First-principles data

Compound  Space group  Method  Density of states within about 0.4 eV of the Fermi level [states/eV per atom]
Ba2Sr2InGa3Al4  I4mm  r2SCAN+D4  0.289